Lead on the tin site in orthorhombic SnNa2Br4 (space group Cmmm, #65) (1/4 substitution) was studied in SevenNet-l3i5 (machine-learned potential), where its substitutional energy equals -0.44 eV.

Within HSE06, indium on the gallium site in orthorhombic GaCdNO (space group Pca2_1, #29) (1/8 substitution) is found to have a substitutional energy of 1.47 eV.

Iridium on the indium site in rock-salt InTe (1/16 substitution) was studied in PET-OMat-S (machine-learned potential), where its substitutional energy equals 0.76 eV.

Within PBEsol, zinc on the cadmium site (site 3 of 4) in monoclinic Hg3Cd4Te7 (space group C2, #5) (1/8 substitution) is found to have a substitutional energy of 0.02 eV.

Manganese on the antimony site in monoclinic Sc3Sb2Te (space group C2/m, #12) (1/10 substitution) was studied in PBEsol, where its substitutional energy equals 4.19 eV.

Within r²SCAN+rVV10, Rh substituting for Cu in CuCNS (space group P63mc) (1 in 8) is found to have a substitutional energy of 1.86 eV.

Tin on the gallium site (next to 8 Ga and 1 Ge) in monoclinic Ga8Ge (space group C2/m, #12) (1/24 substitution) was studied in PBEsol (remark: doubtful), where its substitutional energy equals 0.19 eV.

Within HSE06, tin on the germanium site in pyrite-type GeN2 (1/8 substitution) (remark: doubtful: it includes the strain energy of another functional's geometry) is found to have a substitutional energy of 1.32 eV.

Within PBEsol, N substituting for O (2-fold site) in BaFe2B2O7 (space group R32) (1 in 28) (remark: not the ground state) is found to have a substitutional energy of 2.69 eV.

Antimony on the sulfur site (site 1 of 7) in triclinic V2Mo2S7Se (space group P1, #1) (1/14 substitution) was studied in r²SCAN+D3(BJ), where its substitutional energy equals 2.28 eV.

Within r²SCAN+D3(BJ)-ATM, tin on the sulfur site (site 1 of 2) in 4H-ZnS (1/16 substitution) is found to have a substitutional energy of 4.86 eV.

Lead on the aluminum site (site 2 of 3) in orthorhombic Al4AgAu3La2 (space group C222, #21) (1/12 substitution) was studied in r²SCAN+SOC, where its substitutional energy equals 1.13 eV.

Gold on the palladium site (site 1 of 2) in tetragonal Pd5PtLa8 (space group I-4, #82) (1/10 substitution) was studied in PBEsol, where its substitutional energy equals 0.09 eV.

Br substituting for S (site 2 of 3) in PdNb2S6 (space group C2/m) (1 in 18) was studied in PET-OMat-S (machine-learned potential) (remark: doubtful: it includes the strain energy of another functional's geometry), where its substitutional energy equals 0.01 eV.

Within vdW-DF-C09, aluminum on the nitrogen site in cubic CuBC4N4 (space group P-43m, #215) (1/16 substitution) (remark: doubtful: it includes the strain energy of another functional's geometry) is found to have a substitutional energy of 4.71 eV.

Tantalum on the platinum site in fluorite-type In2Pt (1/8 substitution) was studied in PBEsol, where its substitutional energy equals 3.96 eV.

Sulfur on the oxygen site in cubic IrKCs2O6 (space group Fm-3m, #225) (1/24 substitution) was studied in r²SCAN, where its substitutional energy equals 2.28 eV.

Within PBEsol, sulfur on the carbon site (6-fold site) in rhombohedral Al6C3N2 (space group R-3m, #166) (1/12 substitution) is found to have a substitutional energy of 1.21 eV.

Gallium on the aluminum site in cubic AlInZr6 (space group Pm-3, #200) (1/4 substitution) was studied in vdW-DF3-opt1, where its substitutional energy equals -0.22 eV.

Within HSE06, indium on the silicon site in tetragonal Zr2Si (space group I4/mcm, #140) (1/8 substitution) is found to have a substitutional energy of 2.31 eV.

Within LDA, C substituting for N in In2Ga2NSb3 (space group C2) (1 in 4) (remark: doubtful: it includes the strain energy of another functional's geometry) is found to have a substitutional energy of 2.31 eV.

Gallium on the silicon site in monoclinic SnMgSi2O7 (space group C2, #5) (1/6 substitution) was studied in vdW-DF2 (remark: doubtful: it includes the strain energy of another functional's geometry), where its substitutional energy equals 4.99 eV.

Within r²SCAN+SOC, In substituting for Pb (site 1 of 2) in NaIrPb2O6 (space group R3) (1 in 6) is found to have a substitutional energy of -1.55 eV.

Beryllium on the lithium site in alpha-Li2O (1/32 substitution) was studied in MACE-MPA-0 (machine-learned potential), where its substitutional energy equals -0.59 eV.

Within PBEsol, silver on the magnesium site in cubic AuMgCa4 (space group F-43m, #216) (1/4 substitution) is found to have a substitutional energy of -0.21 eV.

Within PBEsol, cadmium on the zinc site in monoclinic Zn4Pt4La3 (space group C2/m, #12) (1/12 substitution) is found to have a substitutional energy of 0.36 eV.

Within OFR2, lead on the silicon site (3-fold site) in monoclinic Cu4Sc3Si4 (space group C2/m, #12) (1/12 substitution) (remark: doubtful: it includes the strain energy of another functional's geometry) is found to have a substitutional energy of 1.60 eV.

Lead on the indium site in tetragonal InCa5 (space group P4/mmm, #123) (1/4 substitution) was studied in HSE06 (remark: doubtful), where its substitutional energy equals -0.30 eV.

Within r²SCAN, cadmium on the palladium site in cubic AgPd6Pt (space group Fm-3m, #225) (1/24 substitution) is found to have a substitutional energy of -1.09 eV.

Within LDA, titanium on the lead site in altaite (PbTe) (1/16 substitution) (remark: doubtful: it includes the strain energy of another functional's geometry) is found to have a substitutional energy of 1.00 eV.

Nickel on the zinc site in tetragonal ZnCoTi2 (space group P4/mmm, #123) (1/8 substitution) was studied in PET-OMat-S (machine-learned potential), where its substitutional energy equals -0.20 eV.

Within PBEsol, bromine on the oxygen site (2-fold site) in tetragonal MoVO5 (space group P4/n, #85) (1/20 substitution) is found to have a substitutional energy of 2.43 eV.